Computed values

formula & case & method & remark & result \\
\hline
amorphous InGaZnO4 (cooled at 3 K/ps) & O atom (bonded to 2 Ga and 1 Zn; 3.15 Å from the defect) at an O vacancy (charge +2; the missing O was bonded to 1 In, 1 Ga and 1 Zn; nearest metals Zn at 2.3 Å, Zn at 2.8 Å, Ga at 3.0 Å, Ga at 3.0 Å and In at 3.2 Å) & r²SCAN & not checked against measurements; a learned potential made the glass; without the cell's charged background, about 0.2 eV higher per unit of positive charge; with the core hole its sign may differ & initial-state O 1s binding-energy shift (relative to its element's mean in the defect-free film) -0.44 eV; initial-state O 1s binding-energy shift (relative to the same atom without the defect) -0.04 eV \\
amorphous Al$_2$O$_3$ with 7.2 OH groups/nm² & C atom (bonded to 3 H and Si; C-Si 1.88 Å) of intact adsorbed SiMe2(NMe2)2, surface concentration Γ = 0.90 nm⁻² & HSE06 ΔSCF on r²SCAN+rVV10 geometries & not checked against measurements; one small patch, and a learned potential made the glass; the surface is metastable, as it has a lower form & core-level C 1s binding-energy shift (relative to C bonded to 3 H and Si in gaseous SiMe2(NMe2)2) 0.68 eV \\